Computed values

crystal & symmetry & system & method & result \\
\hline
RhPd$_{2}$ & R-3m & - & r²SCAN & volume 14.8 Å^3/atom \\
Zn$_{2}$Sb$_{2}$S$_{5}$ & Cmc2$_{1}$ & - & r2SCAN+rVV10 & mass density 4.29 g/cm^3; signed distance to the hull of all other phases (positive above) 60 meV per atom; cohesive energy per atom 3.25 eV/atom \\
CuBO3 & R-3c & - & HSE06 & calculated direct gap E$_{g}$^dir 2.42 eV \\
iron(II) molybdate & I4$_{1}$md & - & HSE06 & volume 10.8 Å^3/atom \\
PtGaAlO$_{5}$ & P2/m & - & r²SCAN & calculated direct gap E$_{g}$^dir 1.58 eV \\
MnGaSi & P4/nmm & - & r²SCAN & volume 12.1 Å^3/atom \\
V$_{5}$Pd$_{2}$Au$_{4}$(107) slab & I4/mmm & - & r²SCAN & specific surface energy 1.63 J m⁻² \\
Mo$_{2}$Mn$_{4}$Ga$_{3}$C$_{3}$ & Cmcm & spin-unpolarized & r²SCAN & mass density 8.07 g/cm^3; cohesive energy per atom 4.59 eV/atom; density of states at the Fermi energy 0.655 per eV per atom \\
Mn3Te2Cl4 & Pnnm & - & r2SCAN+rVV10 & net magnetic moment μ 0.00 μB/atom \\
W3Se2S12 & P1 & - & r2SCAN+D4 & bulk modulus B$_{0}$ 27 GPa \\
TlYbZnCl$_{7}$ & P-1 & - & r²SCAN & formation energy -1.64 eV/atom \\
TiVRuAl & F-43m & - & r²SCAN & net magnetic moment μ 0.64 μB/atom \\